Calculated properties

With mBEEF, we obtain for the neutral Ni_{B} defect (3-fold site) in tetragonal CeNiB₄ (space group I4/mmm) (supercell of 24 atoms) a near-Fermi-level density of states (DOS, window half-width ≈ 0.4 eV) of 0.947 states/eV per atom.
With MS0, we obtain for Ru substituting for Pt in PtIn2 (space group Fm-3m) (1 in 8) a near-Fermi-level density of states (DOS, window half-width ≈ 0.4 eV) of 0.412 states/eV per atom.
With PBEsol, we obtain for rhombohedral PtCoO₂ (space group R3̄m) (remark: doubtful: two programs disagree under PBEsol) a near-Fermi-level density of states (DOS, window half-width ≈ 0.4 eV) of 0.270 states/eV per atom.
Calculations on Ca3Cu3Ga6Sn2Si (space group C2) with r2SCAN yield a near-Fermi-level density of states (DOS, window half-width ≈ 0.4 eV) of 0.218 states/eV per atom.
Calculations on cubic HfFe₅ (space group F4̄3m) with PBEsol yield a near-Fermi-level density of states (DOS, window half-width ≈ 0.4 eV) of 0.935 states/eV per atom, a spin polarisation in the vicinity of the Fermi level of -24.09 % and a largest single-site spin moment (m_max) of 2.818 μB.
Calculations on Ga substituting for Sn (4-fold site) in La2Cu4AlSn3 (space group C222) (1 in 9) with r2SCAN+SOC yield a near-Fermi-level density of states (DOS, window half-width ≈ 0.4 eV) of 0.389 states/eV per atom.
With HSE06, we obtain for the Mo_{Hf} defect in monoclinic HfTi₅C₃ (space group C2/m) (1 out of 4) a near-Fermi-level density of states (DOS, window half-width ≈ 0.4 eV) of 0.420 states/eV per atom.
Calculations on the In_{Al} defect (site 2 of 2) in monoclinic Hf₄Nb₂Al₃C₃ (space group C2/c) (1 out of 6) with vdW-DF-cx yield a near-Fermi-level density of states (DOS, window half-width ≈ 0.4 eV) of 0.350 states/eV per atom.
Calculations on L21 NbRu₂Al with BEEF-vdW yield a near-Fermi-level density of states (DOS, window half-width ≈ 0.4 eV) of 0.114 states/eV per atom.
Calculations on cubic Ti₄Co₇Ge₆ (space group Im3̄m) with r2SCAN+rVV10 yield a near-Fermi-level density of states (DOS, window half-width ≈ 0.4 eV) of 0.729 states/eV per atom.
Calculations on the Ge_{C} defect (site 1 of 2) in hexagonal ZrTa₄C₃ (space group P6₃/mmc) (16.7% Ge substitution) with LDA yield a near-Fermi-level density of states (DOS, window half-width ≈ 0.4 eV) of 0.615 states/eV per atom.
Calculations on tetragonal In₅Sn₃ (space group P4/mmm) with r2SCAN+SOC yield a near-Fermi-level density of states (DOS, window half-width ≈ 0.4 eV) of 0.448 states/eV per atom.